According to WC, Cu2HgTiS4 (space group I-42m) has a volume of 19.9 Å³/atom. At the MACE-MPA-0 (machine-learned potential) level, Co2Fe5Pt (space group I-4m2, No. 119) (remark: doubtful: the cells may differ in a second way, such as a distortion that only some of them made, so their differences needn't come from the stated change) shows a volume of 12.4 Å³/atom.